crystal  symmetry  system  theory  remark  result
Cu₂Cr₃TaS₈  P2/m  Cd_Cu center, substitution level 1/4  hybrid DFT (HSE06)  not the ground state  D(E) averaged from about 0.4 eV below to about 0.4 eV above EF 0.034 states/eV per atom; spin polarisation of the electronic states near the Fermi level -95.14 %; net μ_spin per cell 17 Bohr magnetons; maximum site-projected spin moment 2.970 Bohr magnetons
ordered Sn₀.₄Si₀.₁Ge₀.₅  Cm  neutral Si_Sn center (site 2 of 4), 30 atoms per supercell  revTPSS  -  D(E) averaged from about 0.4 eV below to about 0.4 eV above EF 0.093 states/eV per atom
Zr₃Nb₂Sn₃  P6₃/mcm  neutral Snᵢ center, 32 atoms per supercell  DFT (LDA)  -  D(E) averaged from about 0.4 eV below to about 0.4 eV above EF 0.599 states/eV per atom
MgAuCu₂  I4/mmm  Pd_Au center, x_Pd = 20%  DFT (r2SCAN)  -  D(E) averaged from about 0.4 eV below to about 0.4 eV above EF 0.289 states/eV per atom
Sc₄Ge₂Sb  I-42d  Si_Ge center, substitution level 1/8  DFT (r2SCAN)  -  D(E) averaged from about 0.4 eV below to about 0.4 eV above EF 0.730 states/eV per atom
Hf₂ZrTiN₄  P3m1  -  DFT (LDA)  -  D(E) averaged from about 0.4 eV below to about 0.4 eV above EF 0.293 states/eV per atom
Au₃Cu₂  R-3m  Pt_Au center (next to 9 Au and 3 Cu), substitution level 1/21  BEEF-vdW  -  D(E) averaged from about 0.4 eV below to about 0.4 eV above EF 0.311 states/eV per atom
Ta₃TiC₃Si  Cm  neutral V_Ta center (site 3 of 3), 24 atoms per supercell  DFT (r2SCAN)  doubtful: this method may have relaxed the cell to another structure than the given one  D(E) averaged from about 0.4 eV below to about 0.4 eV above EF 0.296 states/eV per atom
Ta₂VSi₂  P4/mbm  Cr_V center, substitution level 1/6  DFT-PBEsol  doubtful  D(E) averaged from about 0.4 eV below to about 0.4 eV above EF 0.629 states/eV per atom; spin polarisation of the electronic states near the Fermi level 1.75 %; net μ_spin per cell 1.792 Bohr magnetons; maximum site-projected spin moment 1.468 Bohr magnetons
ReWCr₁₀  P-1  -  optB88-vdW  -  D(E) averaged from about 0.4 eV below to about 0.4 eV above EF 0.881 states/eV per atom
GdAgCu₄  F-43m  Mn_Cu center, substitution level 1/16  PBEsol+SOC  -  D(E) averaged from about 0.4 eV below to about 0.4 eV above EF 0.520 states/eV per atom; net μ_spin per cell 31.8 Bohr magnetons; maximum site-projected spin moment 6.773 Bohr magnetons; largest absolute orbital contribution to an atom's magnetic moment 0.040 Bohr magnetons
Pd₆NiCu  P4/mmm  -  DFT (r2SCAN)  -  D(E) averaged from about 0.4 eV below to about 0.4 eV above EF 1.085 states/eV per atom; spin polarisation of the electronic states near the Fermi level -37.68 %; maximum site-projected spin moment 1.082 Bohr magnetons
Zr₆AlO  R-3  neutral V_Al center, 32 atoms per supercell  SG4  -  D(E) averaged from about 0.4 eV below to about 0.4 eV above EF 1.026 states/eV per atom
W₃VS₅Se₃  P3m1  -  r2SCAN+D3(BJ)  -  D(E) averaged from about 0.4 eV below to about 0.4 eV above EF 0.110 states/eV per atom; spin polarisation of the electronic states near the Fermi level -38.94 %; maximum site-projected spin moment 0.963 Bohr magnetons
Cu₂AgSn₃Sb₃  R3  -  optB88-vdW  -  D(E) averaged from about 0.4 eV below to about 0.4 eV above EF 0.468 states/eV per atom; mixing enthalpy with respect to P3m1 CuSnSb and P3m1 AgSnSb 7.057 meV atom⁻¹
HfNb₂MoB₄  C2/m  -  DFT-PBEsol  -  D(E) averaged from about 0.4 eV below to about 0.4 eV above EF 0.259 states/eV per atom
MnRuFeAl  R3m  neutral V_Fe center, 32 atoms per supercell  SCAN+rVV10  doubtful  D(E) averaged from about 0.4 eV below to about 0.4 eV above EF 0.618 states/eV per atom; spin polarisation of the electronic states near the Fermi level -5.42 %; net μ_spin per cell 1.151 Bohr magnetons; maximum site-projected spin moment 3.062 Bohr magnetons
W₃SiO₈  C222  -  DFT (r2SCAN)  -  D(E) averaged from about 0.4 eV below to about 0.4 eV above EF 0.251 states/eV per atom; mixing enthalpy with respect to I41/amd WO₂ and I41/amd SiO₂ 68.80 meV atom⁻¹
NpIrSn  P-62m  Ga_Sn center, x_Ga = 11.1%  DFT-PBEsol  -  D(E) averaged from about 0.4 eV below to about 0.4 eV above EF 2.117 states/eV per atom; spin polarisation of the electronic states near the Fermi level 79.83 %; net μ_spin per cell 29.93 Bohr magnetons; maximum site-projected spin moment 3.258 Bohr magnetons
Nb3Mo2  I4/mmm  neutral Mo vacancy, 25-atom cell  HSE12  -  D(E) averaged from about 0.4 eV below to about 0.4 eV above EF 0.676 states/eV per atom
V₂W  I4/mmm  -  HISS  -  D(E) averaged from about 0.4 eV below to about 0.4 eV above EF 0.971 states/eV per atom
TiIrCo6  P4/mmm  neutral Co vacancy (next to 8 Co and 4 Ir), 32-atom cell  DFT-PBEsol  -  D(E) averaged from about 0.4 eV below to about 0.4 eV above EF 1.467 states/eV per atom; spin polarisation of the electronic states near the Fermi level 0.60 %; net μ_spin per cell 3.788 Bohr magnetons; maximum site-projected spin moment 0.674 Bohr magnetons
Ti3Ru  P4/mmm  Mg substituting for Ti (14-fold site), 1 in 24  DFT-PBEsol  -  D(E) averaged from about 0.4 eV below to about 0.4 eV above EF 1.131 states/eV per atom
Cr₂Co₅Ir  I4/mmm  -  BLYP  -  D(E) averaged from about 0.4 eV below to about 0.4 eV above EF 1.676 states/eV per atom; spin polarisation of the electronic states near the Fermi level 4.95 %; maximum site-projected spin moment 0.497 Bohr magnetons
PaO2  Fm-3m  Gd substituting for Pa, 1 in 8  LDA+U  -  D(E) averaged from about 0.4 eV below to about 0.4 eV above EF 1.004 states/eV per atom; spin polarisation of the electronic states near the Fermi level -1.37 %; net μ_spin per cell 6.888 Bohr magnetons; maximum site-projected spin moment 6.860 Bohr magnetons
PtNi₂Cu₃Al₆  Fmm2  -  MS-B86bl  -  D(E) averaged from about 0.4 eV below to about 0.4 eV above EF 0.240 states/eV per atom
Ca₂Pt₂Pd₂P₃  I-4m2  neutral V_P center (5-fold site), 36 atoms per supercell  DFT (r2SCAN)  -  D(E) averaged from about 0.4 eV below to about 0.4 eV above EF 0.386 states/eV per atom
BaZn₂Al  R-3m  neutral Zn_Al center, 32 atoms per supercell  hybrid DFT (HSE06)  -  D(E) averaged from about 0.4 eV below to about 0.4 eV above EF 0.533 states/eV per atom
Au₂Cu₄Sn₃Bi₃  P3m1  Pt_Au center (next to 6 Bi and 2 Cu), substitution level 1/6  DFT-PBEsol  -  D(E) averaged from about 0.4 eV below to about 0.4 eV above EF 0.411 states/eV per atom
Zr3GeN2  P63/mmc  -  DFT-PBEsol  -  D(E) averaged from about 0.4 eV below to about 0.4 eV above EF 0.339 states/eV per atom
TiV₂Ru  F-43m  neutral vanadium on the titanium site, 32 atoms per supercell  DFT (r2SCAN)  -  D(E) averaged from about 0.4 eV below to about 0.4 eV above EF 1.106 states/eV per atom
HfPdNiAl  P63mc  -  DFT (r2SCAN)  -  D(E) averaged from about 0.4 eV below to about 0.4 eV above EF 0.504 states/eV per atom